When a wurtzite AlN(0001) capacitor with shorted TaC(110) electrodes (8 cation planes thick, rock-salt TaC strained to fit the film, abrupt single-domain model, at the interface that the polarization points toward) is calculated with r2SCAN+rVV10 (remark: not checked against measurements; an electrode reconstructed), the N_contacts/A for Al(film)–C(electrode) is 6.0 per nm², the d_min(Al_film–C_electrode) is 2.10 Å, the mean interfacial bond length between film Al and electrode C is 2.19 Å, the N_contacts/A for Al(film)–Ta(electrode) is 19.2 per nm², the d_min(Al_film–Ta_electrode) is 2.65 Å and the mean interfacial bond length between film Al and electrode Ta is 3.01 Å.